Computed values

crystal; symmetry; system; theory; result
rhombohedral CdInPS; R3m; -2.4% [0001] uniaxial strain; hybrid DFT (HSE06); calculated VBM–CBM gap 1.67 eV
orthorhombic Cu₃VS₂Te₂; Cmm2; -; LDA+U; orientationally averaged effective hole mass (harmonic average) 0.436 m0
tetragonal Mg₂CdZnSe₄; P4̄m2; -; r²SCAN+D3(BJ); "one-third of the trace of the high-frequency dielectric tensor 5.210; mean long-wavelength refractive index 2.283; birefringence (ne − no) -0.019"
Zr2AuCu; P4/mmm; -; DFT-PBEsol; "Drude plasma energy ħω_p along the c axis 4.924 eV; direction-averaged ρλ 10.15 10⁻¹⁶ Ω m²; in-plane ρλ product 12.02 10⁻¹⁶ Ω m²; ρλ along the c-axis 7.746 10⁻¹⁶ Ω m²; Poisson's ratio νH in the Hill approximation 0.428; polycrystalline longitudinal elastic wave velocity vl 4.070 km/s"